C₅₃O in F4̄3m by DFT-HSE06 => volume 6 Å³/atom
FeAlN in P4/nmm by DFT-r2SCAN => bulk modulus 200 GPa